First-principles data

crystal	method	remark	refractive index n at λ = 1550 nm
amorphous Te71Ge16S8Sb5	r2SCAN with HSE06's shift	a learned potential made the glass	4.267